Simulation summary

Task: estimate the r²SCAN result for IrAgNiAl3 (space group P4mm).
Answer: density of states within about 0.2 eV of the Fermi level 0.232 states/eV per atom